Crystal, Symmetry, System, Theory, Remark, Result
sapphire (Al2O3), -, "Si_Al-Ca_Al associate, charge -1, spin 1/2, about C1 symmetry, nucleus: O with 1 Si at 1.75 Å and 3 Al at 1.87 to 2.15 Å, 1.75 Å from the atom with the most spin", PBEsol on HSE06 geometries, this charge is never the stable one, ¹⁷O isotropic hyperfine coupling constant -120 MHz; anisotropic part b of the ¹⁷O hyperfine interaction (A∥ = a_iso + 2b) -7.58 MHz; quadrupolar coupling constant χ of oxygen-17 -3.06 MHz; integrated spin magnetization in the atom's Voronoi volume 0.057 electrons
orthorhombic HfO2, Pca21, "Zr_Hf-Si_Hf associate, charge -1, spin 1/2, about C1 symmetry, nucleus: O with 3 Hf at 2.08 to 2.14 Å, 2.61 Å from the atom with the most spin", r2SCAN on HSE06 geometries, the electron may be partly the host's own; in a test radical the isotropic part was over 25% off the all-electron value, ¹⁷O isotropic hyperfine coupling constant -51.6 MHz; anisotropic part b of the ¹⁷O hyperfine interaction (A∥ = a_iso + 2b) -4.95 MHz
monoclinic ZrO2, P21/c, "Y_Zr-N_O associate, charge +3, spin 1/2, on the O site with 3 Zr at a mean 2.09 Å, about C1 symmetry, nucleus: O with 1 N at 1.34 Å and 3 Zr at 2.28 to 2.58 Å, 1.34 Å from the atom with the most spin", r2SCAN on HSE06 geometries, in a test radical the isotropic part was over 25% off the all-electron value, ¹⁷O isotropic hyperfine coupling constant -30.9 MHz; anisotropic part b of the ¹⁷O hyperfine interaction (A∥ = a_iso + 2b) -32.4 MHz
antiferrodistortive SrTiO3, -, "Cr_Ti center, charge 0, spin 1, about C1 symmetry, nucleus: O with 1 Cr at 1.81 Å, 1 Ti at 2.12 Å and 2 Sr at 2.63 to 2.67 Å, 1.81 Å from the atom with the most spin", DD-PBE0 on HSE06 geometries, some of the distortion may be the host's own, ¹⁷O isotropic hyperfine coupling constant 2.10 MHz; anisotropic part b of the ¹⁷O hyperfine interaction (A∥ = a_iso + 2b) -6.77 MHz; integrated spin magnetization in the atom's Voronoi volume -0.002 electrons